According to SevenNet-l3i5 (machine-learned potential), ScTiAg4 (space group P4/mmm) has a ΔE_f of -0.12 eV atom⁻¹.